MgScAu2Si2 in P-6m2 / MACE-MPA-0 (machine-learned potential) / formation energy per atom -0.56 eV/atom
Sc2SnTe4 in Cmmm / PET-OMat-S (machine-learned potential) (remark: without LO-TO splitting) / maximum zone-center phonon frequency (no LO-TO splitting) 208 cm⁻¹
B2NP in Pmn21, 12 GPa / DFT-PBEsol / atomic volume 8.1 Å3/atom
CsAgCdO2 in C2/m, keeping the CsNaCdO2 lattice / DFT-r2SCAN / lowest Γ-point phonon frequency excluding acoustic modes (imaginary reported as negative) 24.29 cm⁻¹
Zr2InN in P63/mmc, (11-20)-plane biaxial strain: +2% / DFT-r2SCAN / lattice strain perpendicular to the (11-20) planes -1.200 %
LuH2Cl in R-3m, keeping the LuH2Br lattice / HSE06+D3(BJ) / calculated lowest direct band-gap energy E_dir 2.777 eV
Ti2Bi5S12 in C2/m / r2SCAN+rVV10 / formation energy per atom -0.76 eV/atom
MgCu2GeSeTe3 in Cm / DFT-PBEsol (remark: without LO-TO splitting) / maximum zone-center phonon frequency (no LO-TO splitting) 271 cm⁻¹
MgHgZn2Se4 in P-4m2, (001)-plane biaxial strain: -3% / DFT-r2SCAN / E(ε) − E(0) 9.006 meV/atom / mean in-plane stress (negative in compression) -1.968 GPa
V7Ir in I4/mmm / PET-OMat-S (machine-learned potential) / atomic volume 13.4 Å3/atom
BaSr2Cu3O6 in C2/m / r2SCAN+D3(BJ)-ATM / formation energy per atom -1.90 eV/atom
GaAl2B2Sb5 in R3m, under uniaxial strain of -1.5% in the [0001] direction, other dimensions fixed / DFT-r2SCAN / mean distance to the closest neighbouring atom 2.436 Å / d_min(Ga–first shell) 2.560 Å / longest Ga bond length in the first coordination shell 2.595 Å
KTlS3 in Cmc21, +2.25% shear strain between [001] and [010] / evGW@r2SCAN / calculated lowest direct band-gap energy E_dir 2.465 eV
Nb4Mo3Pt in Pmmm, (001)-plane biaxial strain: +4.5% / DFT-PBEsol / electronic density of states near the Fermi level (within about 0.2 eV) 0.723 states/eV per atom / E(ε) − E(0) 60.89 meV/atom / mean in-plane stress (negative in compression) 12.40 GPa
Ba6SeSTe4 in C2/m / DFT-PBEsol (remark: without LO-TO splitting) / maximum zone-center phonon frequency (no LO-TO splitting) 168 cm⁻¹
Ca2NiPd in Fm-3m / TPSS / electronic density of states near the Fermi level (within about 0.2 eV) 0.436 states/eV per atom / Fermi-surface average of v_F 4.275 10⁵ m/s
scandium tantalate (ScTaO4) in P21/c / SevenNet-0+D3(BJ) (machine-learned potential) / atomic volume 12.0 Å3/atom
LiAuSi2 in P-6m2 / SOGGA (remark: doubtful: the cell is unstable against strain in DFT) / single-crystal elastic constant C11 2.95 GPa / single-crystal elastic constant C12 9.39 GPa / single-crystal elastic constant C13 2.43 GPa / single-crystal elastic constant C33 318.6 GPa / single-crystal elastic constant C44 -7.96 GPa
H4GeNCl3 in R3, 0.5 GPa / MACE-MPA-0+D3(BJ) (machine-learned potential) (remark: without LO-TO splitting) / maximum zone-center phonon frequency (no LO-TO splitting) 3271 cm⁻¹
SrCuO2 in Cmcm, at 2.5 GPa / optB88-vdW / atomic volume 14.4 Å3/atom
TlGaSSe in C2/m, -1.5% uniaxial strain along [100] / SCAN+rVV10 / E(ε) − E(0) 0.703 meV/atom / tension-positive uniaxial stress -0.894 GPa
Na2MgSnSe4 in I-4 / DFT-r2SCAN / lowest Γ-point phonon frequency excluding acoustic modes (imaginary reported as negative) 55.85 cm⁻¹ / ⟨ε_∞⟩ 4.453 / n_avg (long-wavelength limit, mean over directions) 2.110 / birefringence Δn (n_e − n_o) 0.022
Co2FeAl in Fm-3m, -1% biaxial strain in the (001) plane / DFT-HSE06 / magnetization M 1.25 μB per atom [expt.: unstrained Co2FeAl (L2_1, Fm-3m): saturation moment per atom 1.23 μB]
Ag2TeI6 in P-31m / optB88-vdW (remark: doubtful) / harmonic mean of the directional hole effective masses 0.728 m_0